DFT results

Calculations on Hf$_{2}$SrBaO$_{6}$ (space group #121) with DFT-HSE06 yield a calculated E$_{g}$^dir of 5.54 eV.

Calculations on Cs2KP7 (space group Cm) with DFT-HSE06 yield a calculated E$_{g}$^dir of 2.84 eV.

Calculations on C2F (space group P-3m1) with DFT-HSE06 yield a calculated E$_{g}$^dir of 5.55 eV.

Calculations on BeBaI$_{4}$ (space group #125) with DFT-HSE06 yield a calculated E$_{g}$^dir of 4.24 eV.

Calculations on KNO3 (space group R3m) with r2SCANh yield a calculated E$_{g}$^dir of 4.73 eV, a density of 2.23 g/cm^3 and an energy above the convex hull of competing phases of -140 meV/atom. When KNO3 (niter, Pnma) is measured, the density is 2.09 g/cm³.

With DFT-PBE, we obtain for Cu$_{5}$LaS$_{4}$ (space group #13) a calculated E$_{g}$^dir of 1.08 eV.

Calculations on CaPdF6 (space group R-3) with DFT-HSE06 yield a calculated E$_{g}$^dir of 4.51 eV.

Calculations on Ca$_{4}$SbAsO (space group #107) with r2SCAN+rVV10 yield a calculated E$_{g}$^dir of 1.66 eV.